Simulation summary

r2SCAN with HSE06 band edges gives a missing P atom (v_P) in rhombohedral AlGaP₂ [R3m, rhombohedral] (3a site at (0, 0, 0.62)) (remark: further charges may be stable) a transition level above valence band (+3/+1) of 0.35 eV, a transition level below conduction band (+3/+1) of 1.91 eV, a transition level above valence band (+1/0) of 1.21 eV, a transition level below conduction band (+1/0) of 1.05 eV, a transition level above valence band (0/-1) of 1.27 eV and a transition level below conduction band (0/-1) of 0.99 eV. HSE06 gives La on the Ba site (La_Ba) in orthorhombic BaS₃Te [Pnma, orthorhombic] a transition level above valence band (+1/-1) of 1.85 eV and a transition level below conduction band (+1/-1) of 0.83 eV. r2SCAN with HSE06 band edges gives Si vacancy in Ca2SiB2O7 [P-421m] (remark: further charges may be stable) a transition level above valence band (-1/-2) of 2.69 eV, a transition level below conduction band (-1/-2) of 5.03 eV, a transition level above valence band (-2/-3) of 3.83 eV, a transition level below conduction band (-2/-3) of 3.89 eV, a transition level above valence band (-3/-4) of 3.99 eV and a transition level below conduction band (-3/-4) of 3.74 eV. r2SCAN with HSE06 band edges predicts that O on N's site in pyrite-type GeN2 [Pa-3] has a transition level above valence band (+1/0) of 1.01 eV, a transition level below conduction band (+1/0) of 2.85 eV, a transition level above valence band (0/-1) of 1.33 eV and a transition level below conduction band (0/-1) of 2.52 eV.